Relaxed structures from a DFT study of P on Si's site at the C core of the Lomer edge dislocation in SiC (F-43m)

They can include metastable forms and reference structures, such as a clean host or a free molecule. Learned potentials proposed many of the starting structures, and made any amorphous part.

The defect in the dipole's cell (C280PSi279, charge +1), relaxed in r2SCAN:
560
Lattice="15.3561 -15.482 -1.5404 15.3562 15.482 1.5401 0 0 12.3218" pbc="T T T"
Si 15.313 -13.82 0
C 13.915 -12.652 0
C 16.968 -12.725 0
Si 15.747 -9.397 0
Si 18.828 -9.443 0
Si 12.738 -9.319 0
Si 9.729 -9.207 0
C 20.434 -8.353 0
C 14.276 -8.264 0
C 17.314 -8.303 0
C 8.186 -8.196 0
C 11.27 -8.207 0
Si 6.648 -5.162 0
Si 9.724 -5.162 0
Si 12.733 -5.072 0
Si 15.729 -4.99 0
Si 18.821 -4.951 0
Si 21.971 -4.883 -0.001
Si 25.126 -4.883 0
C 8.187 -4.177 0
C 5.178 -4.06 0
C 11.195 -4.058 0
C 14.163 -3.903 0
C 17.213 -3.858 0
C 20.341 -3.792 -0.001
C 26.75 -3.792 0
C 23.547 -3.695 0
Si 7.033 -1.041 0
Si 9.331 -1.04 0
Si 4.174 -0.679 0
Si 12.184 -0.679 -0.001
Si 1.124 -0.583 0
Si 15.223 -0.58 0.01
Si 18.375 -0.527 0.01
Si 28.733 -0.515 0
Si 21.563 -0.372 -0.002
Si 25.539 -0.364 0
C 15.066 -14.906 1.54
Si 14.074 -11.564 1.54
Si 17.123 -11.632 1.54
C 18.761 -10.56 1.54
C 15.664 -10.489 1.54
C 12.677 -10.374 1.54
Si 8.187 -7.184 1.54
Si 11.272 -7.187 1.54
Si 14.286 -7.196 1.54
Si 17.325 -7.194 1.54
Si 20.437 -7.205 1.54
Si 23.547 -7.21 1.54
C 6.64 -6.178 1.54
C 9.734 -6.177 1.54
C 12.778 -6.116 1.54
C 15.787 -6.081 1.54
C 18.867 -6.074 1.54
C 21.991 -6.036 1.54
Si 8.185 -3.175 1.54
Si 5.249 -3.018 1.54
Si 11.12 -3.018 1.54
Si 14.033 -2.824 1.54
Si 17.091 -2.764 1.54
Si 20.268 -2.676 1.54
Si 26.834 -2.667 1.54
Si 23.555 -2.542 1.54
C 6.77 -2.05 1.54
C 9.601 -2.048 1.541
C 3.928 -1.76 1.54
C 12.441 -1.757 1.54
C 15.459 -1.666 1.54
C 18.559 -1.617 1.54
C 28.528 -1.612 1.54
C 21.773 -1.482 1.54
C 25.318 -1.481 1.54
Si 6.231 1.432 1.54
Si 10.14 1.434 1.54
Si 3.046 1.597 1.54
Si 13.322 1.581 1.54
P 16.427 1.666 1.54
Si 19.454 1.737 1.54
Si 27.648 1.758 1.54
Si 22.253 2.083 1.54
Si 24.831 2.086 1.54
C 8.198 2.41 1.54
C 4.78 2.655 1.54
C 11.612 2.652 1.54
C 14.813 2.717 1.54
C 17.775 2.794 1.54
C 20.687 3.046 1.54
C 26.384 3.048 1.54
C 23.537 3.321 1.54
Si 6.624 5.944 1.54
Si 9.756 5.944 1.54
Si 12.908 6.038 1.54
Si 15.984 6.091 1.54
Si 18.993 6.164 1.54
Si 22.002 6.274 1.54
C 8.191 7.109 1.54
C 11.305 7.124 1.54
C 14.419 7.176 1.54
C 17.455 7.216 1.54
C 20.459 7.271 1.54
Si 18.996 10.41 1.54
Si 12.913 10.534 1.54
Si 16 10.494 1.54
C 14.517 11.621 1.54
C 17.567 11.575 1.54
C 16.632 0.62 3.03
Si 15.313 -13.82 3.081
C 13.916 -12.652 3.081
C 16.968 -12.725 3.081
Si 15.747 -9.397 3.081
Si 18.828 -9.443 3.081
Si 12.738 -9.32 3.081
Si 9.73 -9.207 3.081
C 20.433 -8.353 3.081
C 14.277 -8.263 3.081
C 17.314 -8.303 3.081
C 8.187 -8.196 3.08
C 11.27 -8.207 3.081
Si 6.648 -5.163 3.08
Si 9.724 -5.162 3.081
Si 12.733 -5.072 3.081
Si 15.729 -4.99 3.081
Si 18.821 -4.951 3.081
Si 21.971 -4.883 3.081
Si 25.126 -4.883 3.08
C 8.186 -4.178 3.081
C 5.178 -4.06 3.08
C 11.195 -4.058 3.081
C 14.163 -3.903 3.08
C 17.213 -3.858 3.08
C 20.341 -3.792 3.081
C 26.75 -3.792 3.08
C 23.547 -3.695 3.081
Si 7.033 -1.042 3.081
Si 9.331 -1.04 3.081
Si 4.174 -0.679 3.081
Si 12.184 -0.679 3.082
Si 1.124 -0.583 3.081
Si 15.223 -0.581 3.07
Si 18.376 -0.528 3.071
Si 28.733 -0.515 3.08
Si 21.563 -0.372 3.082
Si 25.539 -0.364 3.081
C 5.896 0.376 3.081
C 10.475 0.377 3.081
C 2.797 0.514 3.081
C 13.568 0.515 3.082
C 19.759 0.673 3.082
C 27.325 0.673 3.08
C 22.724 1.068 3.081
C 24.361 1.069 3.08
Si 8.191 3.576 3.081
Si 4.908 3.76 3.081
Si 11.47 3.758 3.082
Si 14.617 3.85 3.095
Si 17.648 3.925 3.099
Si 20.61 4.098 3.083
Si 26.479 4.1 3.081
Si 23.544 4.287 3.081
C 6.6 4.782 3.08
C 9.785 4.78 3.08
C 12.981 4.91 3.075
C 16.067 4.992 3.081
C 19.049 5.098 3.074
C 22.011 5.267 3.08
C 25.073 5.269 3.08
Si 11.3 8.276 3.08
Si 14.407 8.291 3.081
Si 17.444 8.288 3.081
Si 20.458 8.295 3.08
C 9.746 9.443 3.08
C 12.866 9.406 3.08
C 15.944 9.399 3.08
C 18.953 9.362 3.08
Si 14.636 12.724 3.081
Si 17.69 12.66 3.081
C 16.266 13.811 3.081
C 15.066 -14.906 4.621
Si 14.074 -11.564 4.621
Si 17.123 -11.632 4.621
C 18.76 -10.56 4.621
C 15.664 -10.489 4.621
C 12.678 -10.374 4.621
Si 8.187 -7.184 4.621
Si 11.272 -7.186 4.621
Si 14.287 -7.196 4.621
Si 17.325 -7.193 4.621
Si 20.436 -7.205 4.621
Si 23.546 -7.21 4.621
C 6.64 -6.179 4.62
C 9.734 -6.177 4.621
C 12.778 -6.116 4.621
C 15.787 -6.08 4.621
C 18.867 -6.073 4.621
C 21.99 -6.036 4.621
Si 8.185 -3.176 4.621
Si 5.249 -3.018 4.621
Si 11.121 -3.017 4.621
Si 14.038 -2.816 4.617
Si 17.092 -2.758 4.618
Si 20.262 -2.669 4.619
Si 26.834 -2.667 4.621
Si 23.552 -2.54 4.621
C 6.77 -2.05 4.621
C 9.602 -2.048 4.621
C 3.929 -1.76 4.621
C 12.442 -1.756 4.621
C 15.466 -1.653 4.611
C 18.55 -1.604 4.617
C 28.528 -1.612 4.621
C 21.772 -1.481 4.622
C 25.317 -1.481 4.621
Si 6.231 1.433 4.621
Si 10.133 1.435 4.622
Si 3.046 1.597 4.621
Si 13.315 1.599 4.625
Si 16.401 1.685 4.627
Si 19.44 1.758 4.626
Si 27.649 1.758 4.621
Si 22.257 2.085 4.623
Si 24.834 2.086 4.621
C 8.193 2.408 4.621
C 4.78 2.655 4.621
C 11.594 2.654 4.622
C 14.756 2.758 4.625
C 17.812 2.829 4.621
C 20.7 3.046 4.621
C 26.386 3.048 4.621
C 23.543 3.322 4.621
Si 6.624 5.944 4.621
Si 9.755 5.944 4.621
Si 12.907 6.038 4.621
Si 15.983 6.09 4.625
Si 18.993 6.161 4.621
Si 22.003 6.274 4.621
C 8.191 7.109 4.62
C 11.304 7.124 4.619
C 14.418 7.176 4.62
C 17.455 7.215 4.62
C 20.459 7.27 4.619
Si 18.996 10.41 4.621
Si 12.913 10.534 4.621
Si 16 10.494 4.621
C 14.517 11.621 4.621
C 17.567 11.574 4.621
C 16.659 0.579 6.15
Si 15.314 -13.82 6.161
C 13.916 -12.652 6.161
C 16.968 -12.725 6.161
Si 15.747 -9.397 6.161
Si 18.828 -9.443 6.161
Si 12.738 -9.319 6.161
Si 9.73 -9.207 6.161
C 20.432 -8.352 6.161
C 14.277 -8.263 6.161
C 17.314 -8.303 6.161
C 8.188 -8.196 6.161
C 11.271 -8.206 6.162
Si 6.648 -5.163 6.161
Si 9.725 -5.162 6.161
Si 12.735 -5.068 6.16
Si 15.73 -4.987 6.16
Si 18.82 -4.947 6.16
Si 21.969 -4.88 6.161
Si 25.125 -4.882 6.161
C 8.186 -4.178 6.161
C 5.178 -4.061 6.161
C 11.196 -4.057 6.161
C 14.165 -3.898 6.159
C 17.213 -3.854 6.159
C 20.337 -3.787 6.161
C 26.749 -3.792 6.161
C 23.546 -3.694 6.161
Si 7.034 -1.042 6.161
Si 9.332 -1.039 6.161
Si 4.175 -0.678 6.161
Si 12.19 -0.676 6.162
Si 1.124 -0.583 6.161
Si 15.241 -0.578 6.16
Si 18.353 -0.512 6.161
Si 28.733 -0.515 6.161
Si 21.554 -0.366 6.162
Si 25.54 -0.364 6.161
C 5.896 0.376 6.161
C 10.474 0.377 6.161
C 2.798 0.514 6.161
C 13.571 0.516 6.161
C 19.758 0.673 6.161
C 27.326 0.673 6.161
C 22.725 1.068 6.161
C 24.362 1.068 6.161
Si 8.188 3.576 6.161
Si 4.907 3.76 6.161
Si 11.464 3.762 6.162
Si 14.603 3.856 6.167
Si 17.657 3.922 6.166
Si 20.611 4.1 6.162
Si 26.48 4.1 6.161
Si 23.545 4.288 6.161
C 6.598 4.782 6.161
C 9.78 4.783 6.161
C 12.97 4.92 6.162
C 16.066 4.992 6.161
C 19.054 5.106 6.161
C 22.013 5.268 6.161
C 25.074 5.27 6.161
Si 11.299 8.277 6.16
Si 14.406 8.291 6.162
Si 17.445 8.287 6.161
Si 20.458 8.294 6.16
C 9.745 9.444 6.16
C 12.865 9.406 6.161
C 15.944 9.398 6.161
C 18.954 9.362 6.16
Si 14.635 12.724 6.161
Si 17.69 12.66 6.161
C 16.266 13.811 6.161
C 15.066 -14.906 7.701
Si 14.074 -11.564 7.701
Si 17.123 -11.632 7.701
C 18.76 -10.56 7.701
C 15.664 -10.489 7.701
C 12.678 -10.374 7.701
Si 8.188 -7.184 7.702
Si 11.274 -7.185 7.701
Si 14.287 -7.194 7.701
Si 17.325 -7.192 7.701
Si 20.435 -7.203 7.701
Si 23.545 -7.209 7.701
C 6.64 -6.179 7.702
C 9.734 -6.176 7.702
C 12.779 -6.113 7.701
C 15.787 -6.078 7.701
C 18.866 -6.071 7.701
C 21.989 -6.035 7.701
Si 8.185 -3.176 7.701
Si 5.249 -3.018 7.701
Si 11.121 -3.016 7.701
Si 14.037 -2.817 7.701
Si 17.092 -2.756 7.701
Si 20.257 -2.665 7.701
Si 26.834 -2.667 7.701
Si 23.55 -2.539 7.701
C 6.77 -2.051 7.701
C 9.601 -2.048 7.701
C 3.929 -1.76 7.701
C 12.442 -1.756 7.701
C 15.461 -1.663 7.701
C 18.554 -1.607 7.701
C 28.528 -1.612 7.701
C 21.77 -1.48 7.701
C 25.317 -1.481 7.701
Si 6.232 1.433 7.701
Si 10.134 1.436 7.701
Si 3.046 1.597 7.701
Si 13.319 1.599 7.701
Si 16.412 1.667 7.701
Si 19.44 1.759 7.701
Si 27.65 1.758 7.701
Si 22.257 2.085 7.701
Si 24.834 2.085 7.701
C 8.191 2.409 7.701
C 4.78 2.655 7.701
C 11.593 2.655 7.701
C 14.759 2.757 7.701
C 17.814 2.828 7.701
C 20.701 3.047 7.701
C 26.387 3.048 7.701
C 23.544 3.322 7.701
Si 6.622 5.944 7.701
Si 9.753 5.945 7.701
Si 12.902 6.042 7.701
Si 15.983 6.089 7.701
Si 18.995 6.164 7.701
Si 22.004 6.275 7.701
C 8.189 7.11 7.702
C 11.3 7.128 7.701
C 14.417 7.177 7.701
C 17.455 7.216 7.701
C 20.461 7.273 7.701
Si 18.996 10.41 7.701
Si 12.912 10.534 7.701
Si 16 10.494 7.701
C 14.516 11.621 7.701
C 17.567 11.574 7.701
Si 15.313 -13.82 9.241
C 13.916 -12.652 9.241
C 16.968 -12.725 9.241
Si 15.747 -9.397 9.241
Si 18.828 -9.443 9.241
Si 12.738 -9.319 9.241
Si 9.73 -9.207 9.241
C 20.433 -8.352 9.241
C 14.277 -8.263 9.241
C 17.314 -8.303 9.241
C 8.187 -8.196 9.242
C 11.271 -8.206 9.241
Si 6.648 -5.162 9.242
Si 9.725 -5.162 9.242
Si 12.735 -5.068 9.243
Si 15.73 -4.987 9.242
Si 18.82 -4.947 9.242
Si 21.969 -4.88 9.242
Si 25.125 -4.882 9.241
C 8.187 -4.178 9.242
C 5.178 -4.06 9.242
C 11.196 -4.057 9.242
C 14.165 -3.898 9.244
C 17.213 -3.854 9.243
C 20.337 -3.787 9.242
C 26.749 -3.792 9.241
C 23.546 -3.694 9.241
Si 7.034 -1.042 9.241
Si 9.332 -1.039 9.241
Si 4.175 -0.678 9.241
Si 12.19 -0.676 9.241
Si 1.124 -0.583 9.241
Si 15.241 -0.578 9.242
Si 18.353 -0.512 9.242
Si 28.733 -0.515 9.241
Si 21.554 -0.366 9.24
Si 25.54 -0.364 9.241
C 5.896 0.376 9.241
C 10.474 0.377 9.242
C 2.798 0.514 9.242
C 13.571 0.517 9.241
C 19.758 0.673 9.242
C 27.326 0.673 9.241
C 22.725 1.068 9.241
C 24.362 1.068 9.241
Si 8.188 3.576 9.241
Si 4.907 3.76 9.241
Si 11.464 3.762 9.24
Si 14.603 3.856 9.236
Si 17.657 3.922 9.237
Si 20.611 4.1 9.24
Si 26.48 4.1 9.241
Si 23.545 4.288 9.241
C 6.598 4.782 9.242
C 9.78 4.783 9.242
C 12.97 4.92 9.241
C 16.066 4.992 9.241
C 19.054 5.106 9.242
C 22.013 5.268 9.242
C 25.074 5.269 9.241
Si 11.299 8.277 9.242
Si 14.406 8.291 9.241
Si 17.445 8.287 9.241
Si 20.458 8.294 9.242
C 9.745 9.444 9.242
C 12.865 9.406 9.242
C 15.944 9.398 9.242
C 18.954 9.362 9.242
Si 14.635 12.724 9.241
Si 17.69 12.66 9.241
C 16.266 13.811 9.241
C 16.659 0.579 9.252
C 15.066 -14.906 10.782
Si 14.074 -11.564 10.782
Si 17.123 -11.632 10.782
C 18.761 -10.56 10.781
C 15.664 -10.489 10.781
C 12.677 -10.374 10.781
Si 8.187 -7.184 10.782
Si 11.272 -7.186 10.781
Si 14.287 -7.196 10.781
Si 17.325 -7.193 10.781
Si 20.436 -7.205 10.781
Si 23.547 -7.21 10.781
C 6.64 -6.178 10.782
C 9.734 -6.177 10.782
C 12.778 -6.116 10.781
C 15.787 -6.08 10.781
C 18.867 -6.073 10.781
C 21.99 -6.036 10.781
Si 8.185 -3.175 10.782
Si 5.249 -3.018 10.782
Si 11.121 -3.017 10.781
Si 14.038 -2.816 10.785
Si 17.092 -2.758 10.784
Si 20.262 -2.669 10.783
Si 26.834 -2.667 10.782
Si 23.552 -2.54 10.781
C 6.77 -2.05 10.781
C 9.602 -2.048 10.782
C 3.929 -1.76 10.782
C 12.442 -1.756 10.782
C 15.466 -1.653 10.791
C 18.55 -1.604 10.786
C 28.528 -1.612 10.782
C 21.772 -1.481 10.781
C 25.317 -1.481 10.782
Si 6.231 1.433 10.782
Si 10.133 1.436 10.78
Si 3.046 1.597 10.782
Si 13.315 1.599 10.777
Si 16.401 1.685 10.775
Si 19.44 1.758 10.777
Si 27.649 1.758 10.781
Si 22.257 2.085 10.78
Si 24.834 2.086 10.781
C 8.193 2.408 10.782
C 4.78 2.655 10.782
C 11.594 2.654 10.781
C 14.756 2.758 10.778
C 17.812 2.829 10.781
C 20.699 3.046 10.781
C 26.386 3.048 10.782
C 23.543 3.322 10.781
Si 6.623 5.944 10.782
Si 9.755 5.944 10.782
Si 12.907 6.038 10.781
Si 15.983 6.09 10.777
Si 18.993 6.161 10.782
Si 22.003 6.274 10.782
C 8.19 7.109 10.782
C 11.304 7.124 10.784
C 14.418 7.176 10.782
C 17.455 7.215 10.783
C 20.459 7.27 10.784
Si 18.996 10.41 10.782
Si 12.912 10.534 10.782
Si 16 10.494 10.781
C 14.516 11.621 10.782
C 17.567 11.574 10.782
C 5.895 0.376 12.322
C 10.475 0.377 12.322
C 2.797 0.514 12.322
C 13.568 0.515 12.321
C 19.759 0.673 12.32
C 27.325 0.673 12.322
C 22.724 1.068 12.321
C 24.361 1.069 12.322
Si 8.191 3.576 12.322
Si 4.908 3.76 12.322
Si 11.469 3.758 12.321
Si 14.617 3.851 12.307
Si 17.648 3.925 12.304
Si 20.61 4.098 12.32
Si 26.479 4.1 12.322
Si 23.544 4.287 12.321
C 6.6 4.782 12.322
C 9.785 4.78 12.323
C 12.981 4.91 12.327
C 16.067 4.992 12.322
C 19.049 5.098 12.329
C 22.011 5.267 12.322
C 25.073 5.269 12.322
Si 11.3 8.277 12.322
Si 14.407 8.291 12.322
Si 17.444 8.288 12.322
Si 20.459 8.295 12.322
C 9.746 9.443 12.322
C 12.866 9.406 12.322
C 15.944 9.399 12.322
C 18.953 9.362 12.322
Si 14.636 12.724 12.322
Si 17.69 12.66 12.322
C 16.266 13.811 12.322
C 16.631 0.62 12.372
